## Mg₇Se₆Te (R3m, rhombohedral)
SevenNet-l3i5 (machine-learned potential) results
bulk modulus: 42 GPa